{"compound": "gas-phase ion-pair formation e⁻ + MgCpPh → MgCp⁺ + Ph⁻ + e⁻", "method": "r2SCAN-D4//ωB97X-D3(BJ)", "remark": "not checked against measurements", "minimum energy thermochemically required for the reaction at 0 K [eV]": 8.62}
{"compound": "single cobalt adatom on Cu(100) whose surface layer is a quarter Ru", "method": "transition-state theory on RPBE with PBEsol's prefactor", "remark": "not checked against measurements; a lower route may have been missed; the slab's magnetism may be an artefact; the added element's arrangement is assumed; the prefactor is assumed, and may be tenfold off", "exchange rate per path with a surface atom at 25 °C [s⁻¹]": 12, "exchange rate per path with a surface atom at 100 °C [s⁻¹]": 2500, "exchange rate per path with a surface atom at 250 °C [s⁻¹]": 1.1e+06, "exchange rate per path with a surface atom at 400 °C [s⁻¹]": 3.4e+07}